{"compound": "matlockite-type BaFCl", "space_group": "P4/nmm", "system": "neutral F vacancy, 24-atom cell, from the pure elements", "method": "LDA", "remark": "doubtful: it includes the strain energy of another functional's geometry", "defect formation enthalpy ΔH_f [eV]": 7.26}
{"compound": "La2AlSi2", "space_group": "P4/mbm", "system": "neutral vacancy on the La sublattice, relative to the pure elements, supercell of 30 atoms", "method": "r²SCAN", "defect formation enthalpy ΔH_f [eV]": 3.35}
{"compound": "BSF", "space_group": "Amm2", "system": "neutral vacancy on the S sublattice, relative to the pure elements, supercell of 24 atoms", "method": "rVV10", "remark": "doubtful: the cell, or its vacuum, may be too small for this result", "defect formation enthalpy ΔH_f [eV]": 3.84}
{"compound": "CdHgZn2Se4", "space_group": "P-42m", "system": "neutral Cd interstitial, relative to the pure elements, supercell of 32 atoms", "method": "LDA", "remark": "doubtful: it includes the strain energy of another functional's geometry", "defect formation enthalpy ΔH_f [eV]": 1.31}
{"compound": "In3Ga2Al3N8", "space_group": "Cmm2", "system": "neutral vacancy on the Ga sublattice (site 1 of 2), relative to the pure elements, supercell of 32 atoms", "method": "MACE-MPA-0 (machine-learned potential)", "remark": "doubtful: the cell, or its vacuum, may be too small for this result", "defect formation enthalpy ΔH_f [eV]": 5.42}
{"compound": "La3N2S", "space_group": "P-3m1", "system": "neutral vacancy on the N sublattice, relative to the pure elements, supercell of 24 atoms", "method": "HSE06", "remark": "doubtful: it includes the strain energy of another functional's geometry", "defect formation enthalpy ΔH_f [eV]": 3.43}
{"compound": "MoCuAl10", "space_group": "P-1", "system": "neutral B interstitial, 36-atom cell, from the pure elements", "method": "SevenNet-0 (machine-learned potential)", "defect formation enthalpy ΔH_f [eV]": 0.67}
{"compound": "LaZn4", "space_group": "Cmcm", "system": "neutral Zn vacancy (site 1 of 3), 30-atom cell, Zn-rich", "method": "PBEsol", "defect formation enthalpy ΔH_f [eV]": 1.30}
{"compound": "Sc4InAl2N7", "space_group": "Cm", "system": "neutral vacancy on the N sublattice (site 5 of 7), relative to the pure elements, supercell of 42 atoms", "method": "r²SCAN+rVV10", "defect formation enthalpy ΔH_f [eV]": 3.91}
{"compound": "Sc4Ga2CN", "space_group": "P-3m1", "system": "neutral N antisite on the Sc site (next to 3 C), relative to the pure elements, supercell of 32 atoms", "method": "r²SCAN", "defect formation enthalpy ΔH_f [eV]": 6.13}
{"compound": "ordered Ge0.75Si0.25C", "space_group": "Pm", "system": "neutral C antisite on the Ge site (1-fold site), relative to the pure elements, supercell of 32 atoms", "method": "PET-OMat-S (machine-learned potential)", "defect formation enthalpy ΔH_f [eV]": 0.75}
{"compound": "EuRu2P2", "space_group": "I4/mmm", "system": "neutral P antisite on the Ru site, relative to the pure elements, supercell of 25 atoms", "method": "vdW-DF2", "remark": "doubtful: it includes the strain energy of another functional's geometry", "defect formation enthalpy ΔH_f [eV]": 3.27}